Computed values

compound, space group, system, functional, remark, result, experiment
Ti₅In₃, Cmmm, -, DFT-PBEsol, -, DOS within ~0.4 eV of E_F 1.218 states/eV per atom, -
CsAlSe₂ (110), Ama2, 13.8 Å film, DFT-HSE06, -, γ_surf 0.41 J/m2, -
Mg₄Ag₄Bi₃Sb, I4mm, -, MACE-MPA-0 (machine-learned potential), -, mean atomic volume 23.6 A^3/atom, -
Cd4FeOTe4, I-4, -, DFT-r2SCAN, "doubtful: the run may have ended in a false, metastable or unconverged electronic or spin state", DOS within ~0.4 eV of E_F 0.274 states/eV per atom; spin polarisation near the Fermi level -96.57 %, -
LaCsSeTe, R3m, -, SG4, -, mean atomic volume 38.1 A^3/atom, -
AuNiSb, F4̄3m, -, PBEsol+DMFT, -, largest long-lived d-shell local moment in the paramagnetic state 0.080 μB; largest instantaneous d-shell moment m_inst 0.961 μB; mass enhancement factor 1.257, -
PdAg8, I4/mmm, -, DFT-r2SCAN, -, D_calc 10.52 g cm⁻³; ⟨d_NN⟩ 2.862 Å; unit cell dimension a 8.648 Å; c-axis lattice parameter 4.092 Å; average distance between Ag and its 12 nearest neighbours 2.888 Å, -
ScGa₂InO₆, C2/c, -, DFT-r2SCAN, -, average distance between In and its 6 nearest neighbours 2.192 Å, -
Nb₆CN₂ (101̄0), P3̄1m, 9.2 Å film, DFT-HSE06, -, calculated band gap E_g 0.00 eV, -
Ag₂Cu₃F₈ (110), C2/m, 10.2 Å film, DFT-HSE06, -, electron affinity χ 4.19 eV, -
KMnSbI₆, P312, "neutral vacancy on the I sublattice, 27-atom cell", DFT-PBEsol, -, calculated widest band gap in the vicinity of the Fermi level 0.632 eV; calculated energy separation between the highest filled and lowest empty states 0.448 eV, -
thortveitite-type indium germanate, C2/m, -, GW (G₀W₀@HSE06), -, calculated widest band gap in the vicinity of the Fermi level 4.572 eV; calculated energy separation between the highest filled and lowest empty states 4.572 eV, band gap = 4.43 eV